formula  symmetry  system  theory  result
Ni2Y  P6/mmm  (10-11) surface, NM calculation  LDA  work function 4.00 eV
As3CdLuZn2  P-3m1  -  r2SCAN  ρ 6.91 g/cm^3; cohesion energy 2.96 eV/atom; density of states at the Fermi energy 0.345 per eV per atom
Cs4MgO8Rb2TeV2  P-3m1  -  r2SCAN  K_0 26 GPa
WO3  Pmn21  (010) surface, on: cation  r2SCAN+U  E_ads(H2O) on a metal or metalloid ion -0.93 eV; E_ads(NH3) on a metal or metalloid ion -1.27 eV; H2O adsorption energy minus NH3 adsorption energy on a metal/metalloid cation 0.34 eV